{"compound": "silanol-terminated SiO2 (α-cristobalite, (101) face) with 4.9 single ≡Si–OH sites per nm²", "system": "surface O atom (bonded to H, and to Cl of the adsorbate; accepting an H bond from O, donating an H bond to O; 1.4 Å above the adsorbate-free surface's top heavy atom) beside reacted ClF3 (split into ClF2HO (with OH from the slab, with no bond to the surface) and F (on Si)), coverage 0.61 per nm²", "method": "r2SCAN+rVV10", "remark": "other products may be lower", "O–H bond length [Å]": 0.98, "O(surface)-Cl(adsorbate) bond distance [Å]": 1.73, "d(H···O) of the donated H-bond [Å]": 1.82, "H···A distance as acceptor A in O–H···A [Å]": 1.82}